Simulation summary

When Zn5STe4 (space group Imm2) is calculated with LDA, the calculated E_gap is 0.89 eV.
When a sheet of Hf3TiS8 (-1.5% biaxial strain in its plane) is calculated with HISS, the calculated E_gap is 1.84 eV.
We ran PBEsol on SrLaAsSe (space group R3m) and found that its calculated E_gap is 0.68 eV.
When SrGe2Se3 (space group #71) is calculated with HSE06, the calculated E_gap is 1.35 eV.
We ran N12 on HfZrAg (space group #129) and found that its calculated E_gap is 0.00 eV.
When IrMn7 (space group Fm-3m) is calculated with PBEsol (remark: doubtful), the calculated E_gap is 0.00 eV.
We ran PBEsol on Ca3TaO6 (space group #12) (+4.5% equibiaxial strain in (100), other strain components zero) and found that its calculated E_gap is 0.00 eV.
When LuPd3Au (space group #2) is calculated with r2SCAN, the calculated E_gap is 0.00 eV.